crystal, symmetry, system, theory, remark, VBM depth below vacuum [eV]
LiBaGaP2, "C2/m, monoclinic", "(100) surface, 5.4 Å thick film", HSE, -, 3.98
Hf2ZrS2Se4, C2/m, "sheet, 2 layers", LDA, -, 5.91
LaScAgGa, F-43m, "(110) surface, 5.1 Å film", HISS, -, 2.86
WMoS3Se, Pmc21, "sheet, 2 layers", optB88-vdW, doubtful, 5.93
InSb2Se, "P-1, triclinic", "(010) surface, 20.9 Å thick film", MS-PBEl, -, 4.78
Sc2Te3, "R-3, rhombohedral", "(11-20) surface, 10.6 Å thick film", vdW-DF-cx, -, 5.43
BaCuBSe3, "C2/m, monoclinic", "(001) surface, 14.1 Å thick film", r2SCAN+D4+SOC, -, 4.47
Cs2LiFeCl6, Fm-3m, "(110) surface, 10.6 Å film", HSE12s, not the ground state, 7.73